CaSb2(010) surface (space group P21/m, no. 11), thickness t = 4.3 Å
functional: PET-OMat-S (machine-learned potential)
surface energy: 0.4 J/m2

Si4CGe3 (space group Pm, no. 6), neutral C monovacancy (site 1 of 2), 32-atom simulation cell, with respect to the elemental phases
functional: PBE
formation energy: -0.2 eV

hexagonal diamond (C), (10-11)-oriented surface, 4.8-Å-thick slab passivated with hydrogen
functional: PBE
electron affinity: 0.9 eV

rutile IrO2(100) surface, thickness t = 6.7 Å
functional: MACE-MPA-0 (machine-learned potential)
surface energy: 1.7 J/m2

Ta2O5 (space group Cmmm), Nb substituting for Ta, 1 in 8
functional: PBE
lattice constant a: 3.873 Å
lattice constant b: 13.14 Å
lattice constant c: 3.890 Å
mean distance from the doped site to its 6 nearest neighbours: 2.010 Å
change in volume per atom: -0.162 %

Bi2Mg2Ca(0001) surface (space group P-3m1, no. 164), thickness t = 22.8 Å
functional: PBEsol
remark: doubtful
calculated band gap: 0.7 eV

HfGeZrTiO8 (space group Pm, no. 6), N substituting for O (next to 1 Hf and 2 Ti), 12.5% N substitution
functional: BLYP
net spin moment of the cell: 1 μB
largest spin moment on one atom: 0.523 μB

Li2MgBi (space group P4/mmm), In substituting for Bi, 1 in 8
functional: PBE
remark: doubtful
substitution energy: 0.9 eV